the transition state of the gas-phase reaction CoCp(CO)2 + Si(OH)(OSiH3)3 → Co(OH)(CO)2 + Si(OSiH3)3(cyclo[CHCHCHCHCH]) (triplet path; second reactant: a molecular model of a lone silanol; surface modeled: silica) was studied in ωB97X-D3(BJ) (remark: another of the model's groups binds in the highest saddle, which may lie too low), where its distance between the Co and C atoms of the bond being broken equals 2.31 Å, its Mayer bond order for the Co-C bond being cleaved equals 0.56, its distance between the Si and O atoms of the bond being broken equals 1.71 Å, its Mayer bond order for the Si-O bond being cleaved equals 1.00, its forming Co–O bond length equals 2.18 Å and its Co–O Mayer bond order (forming bond) equals 0.24.
the transition state of the gas-phase ligand exchange CoCp2 + Al(CH3)3 → Co(CH3)Cp + Al(CH3)2Cp (quartet path, step 1 of 2) was studied in ωB97X-D3(BJ), where its scissile Co–C bond distance equals 2.20 Å, its Co-C Mayer bond order (bond broken by the reaction) equals 1.35, its scissile Al–C bond distance equals 1.99 Å, its Al-C Mayer bond order (bond broken by the reaction) equals 0.98, its Co–C distance (bond formed in the reaction) equals 2.89 Å and its Mayer bond order of the Co–C bond formed in the reaction equals 0.11.